First-principles data

Calculations on the reaction O-SiH2(NHtBu)* + N2O → O-SiH(NHtBu)(OH)* + N2 (oxidant's insertion; following O-H* + SiH2(NHtBu)2 → O-SiH2(NHtBu)* + tBuNH2; the grafted Si is bonded to one O of the surface) on α-cristobalite SiO2(101) with 4.9 single silanols per nm² (1.63 nm² cell) with HSE06-D3(BJ)//r²SCAN+rVV10 with a ωB97M-V cluster correction (remark: not checked against measurements; a lower path may exist) yield an activation energy Ea measured from the adsorbed state of 2.12 eV, an ETS relative to the separated reactants of 1.83 eV, an activation barrier for the reverse reaction, starting from the adsorbed products of 6.78 eV and an overall Ea (max. rise from any state to a later state, incl. desorption) of 2.12 eV.